Crystal; Case; Method; Remark; NQCC C_Q for ¹⁷O [MHz]
amorphous In-Ga oxide (In:Ga = 1:1); "O atom (bonded to 3 In and 1 Ga; 3.38 Å from the defect) at interstitial H (charge -1; as H on metal; nearest metals In at 1.8 Å, In at 2.0 Å, Ga at 3.1 Å, Ga at 3.5 Å and Ga at 3.7 Å)"; HSE06 on r²SCAN geometries; "such values missed their lab check; a learned potential made the glass; usually not the lowest form at this charge"; 2.01
amorphous 2:1:3 indium-gallium-zinc oxide; "O atom (bonded to 3 In and 1 Zn; 3.91 Å from the defect) at interstitial H (charge -1; as H on metal; nearest metals Zn at 1.6 Å, In at 1.9 Å, In at 3.1 Å, In at 3.3 Å and Zn at 3.5 Å)"; HSE06 on r²SCAN geometries; "such values missed their lab check; a learned potential made the glass; usually not the lowest form at this charge"; 2.40